Task: estimate the HSE06 + SOC result for monoclinic ordered WSe0.5S1.5 (space group Pm).
Answer: undoped Seebeck coefficient (best conducting, 900 K) -117 μV/K, undoped Seebeck coefficient (second, 900 K) -100 μV/K and undoped Seebeck coefficient (third, 900 K) 14 μV/K